Calculated properties

We ran r2SCAN+rVV10//rev-vdW-DF2 on (CH₃)₃CNH₂ adsorbed on the (0001) face of ruthenium with an existing adlayer of 2.5 acac/nm² (1.59 nm² cell, acac: acetylacetonate) (remark: the same calculation in rev-vdW-DF2 missed its lab check on clean surfaces; the clean surface's cell may differ in width) and found that its change in E_ads with respect to the pristine surface (positive = less strongly bound) is 0.56 eV.